Calculated properties

| Crystal | Symmetry | Case | Theory | Average volume per atom [Å³ per atom] |
|---|---|---|---|---|
| cubic AlIrOsTi | F$\bar{4}$3m | - | DFT-PBEsol | 13.9 |
| orthorhombic Mo$_{3}$WNb | Cmcm | - | DFT-r2SCAN | 16.1 |
| rhombohedral CoSrF$_{6}$ | R$\bar{3}$m | +1.5% uniaxial strain parallel to [1$\bar{1}$00] | PET-OMat-S (machine-learned potential) | 12.8 |
| rhombohedral SnPbAgNaCl$_{6}$ | R3 | - | DFT (LDA) | 25.6 |
| Hg2ZnSe3 | P3m1 | at 4 GPa | Stillinger-Weber (force field) | 24.6 |
| tetragonal InScY$_{2}$N$_{4}$ | P4/mmm | - | vdW-DF3-opt1 | 13.3 |
| tetragonal AuSiP$_{2}$ | P$\bar{4}$m2 | - | DFT-PBEsol | 19.2 |
| GeSiC | P3m1 | - | DFT-PBEsol | 13.8 |